Calculated properties

At the PBEsol on HSE06 geometries level, substitutional Li on the Ga site adjacent to substitutional Mn on the Ga site (LiGa–MnGa) in gallium(III) nitride (charge 0, spin 1, about Cs symmetry, nucleus: Mn with 4 N at 1.71 to 1.84 Å, part of the defect and with the most spin) (remark: transition-metal guests' couplings missed their lab check; the orbital term is left out, and may be large) shows a ⁵⁵Mn isotropic hyperfine coupling constant of -84.2 MHz and a ⁵⁵Mn anisotropic hyperfine coupling b (A∥ = a + 2b) of -23.3 MHz. At the DD-PBE0 on HSE06 geometries level, Mn on Si's site in 3C-SiC [F-43m] (3C polytype, charge -1, spin 2, about Cs symmetry, nucleus: Mn with 4 C at 2.01 to 2.02 Å, part of the defect and with the most spin) (remark: transition-metal guests' couplings missed their lab check; the orbital term is left out, and may be large) shows a ⁵⁵Mn isotropic hyperfine coupling constant of -66.5 MHz and a ⁵⁵Mn anisotropic hyperfine coupling b (A∥ = a + 2b) of 5.05 MHz. At the r²SCAN on HSE06 geometries level, Mn on Al's site in alpha-Al2O3 [R-3c] (charge +1, spin 3/2, about C3 symmetry, nucleus: Mn with 6 O at 1.87 to 1.92 Å, part of the defect and with the most spin) (remark: transition-metal guests' couplings missed their lab check; the orbital term is left out, and may be large) shows a ⁵⁵Mn isotropic hyperfine coupling constant of -106 MHz and a ⁵⁵Mn anisotropic hyperfine coupling b (A∥ = a + 2b) of 0.76 MHz. According to r²SCAN on HSE06 geometries, a substitutional Ga dopant adjacent to the Mn interstitial (Ga(Si)–Mnᵢ) in silicon (charge 0, spin 2, about Cs symmetry, nucleus: Mn with 9 Si at 2.45 to 2.80 Å and 1 Ga at 2.49 Å, part of the defect and with the most spin) (remark: transition-metal guests' couplings missed their lab check; the orbital term is left out, and may be large) has a ⁵⁵Mn isotropic hyperfine coupling constant of -59.6 MHz and a ⁵⁵Mn anisotropic hyperfine coupling b (A∥ = a + 2b) of -9.54 MHz.